According to PBEsol, the band of the Si-O stretch of O bonded to Hf and Si (mixed with the symmetric Hf-O stretch of O bonded to Hf and Si; the higher in wavenumber of 2 such; one mode per cell) at the reacting site after the step Hf-O-H* + SiH3(NiPr2) → Hf-O-SiH3* + HNiPr2 (earlier: HfCl4 binds at O-H and loses Cl as HCl, then H2O replaces the grafted group's Cl with OH, releasing HCl (three times)) on α-cristobalite SiO$_{2}$(101) surface with 4.9 single silanol groups per nm² (1.6 nm² surface cell) (remark: the product may have lower forms) has an average bond length for the stretching mode of 1.634 Å.